| crystal | system | theory | remark | F binding energy, EF at the valence band top of Si0.5Ge0.5, reference interstitial F 8.4 Å into Si0.5Ge0.5, positive when bound [eV] | F trapping energy relative to the F interstitial 8.4 Å into Si0.5Ge0.5 (positive = bound), EF at the gap center of Si0.5Ge0.5 [eV] | binding energy (bound if positive) versus interstitial F at a depth of 8.4 Å in Si0.5Ge0.5, Fermi energy at the CBM of Si0.5Ge0.5 [eV] |
|---|---|---|---|---|---|---|
| O-vacancy–F complex near the SiO2/Si0.5Ge0.5(001) interface (Si0.5Ge0.5 strained to Si) | located in Si0.5Ge0.5, interface 1 at a distance of 0.3 Å | HSE06 | one site in one model; not checked against measurements | 1.82 | 1.80 | 1.67 |